Calculated properties

Task: estimate the transition-state theory on HSE06-D3(BJ)//r²SCAN+rVV10 (no better than guessing on published processes) result for the initial uptake of MoCl5 after the inhibitor 3-hexyne (100 Pa; a layer with a one-molecule gap in each cell wherever it stays) on amorphous MoO3 slab model of molybdenum native oxide with 4.1 OH/nm² compared to an amorphous SiO2 slab with 4.1 OH/nm² (precursor partial pressure 10 Pa) (remark: r2SCAN+rVV10 missed its lab check on sticking probabilities; first steps on ideal surfaces, not a film's selectivity; one patch of a glass that a learned potential made; the limits are for a further step that takes 1 s or no time; the slab has a lower form; this approach missed its lab check on selectivity; uptake on SiO2 may be too low; uptake on oxidised Mo is rough).
Answer: lower limit of log10 of the uptake rate on oxidised Mo over that on SiO2 (250 °C) -4.1, lower limit of log10 of the uptake rate on oxidised Mo over that on SiO2 (550 °C) -2.7, upper limit of log10 of the uptake rate on oxidised Mo over that on SiO2 (250 °C) -1.7 and upper limit of log10 of the uptake rate on oxidised Mo over that on SiO2 (550 °C) -1.2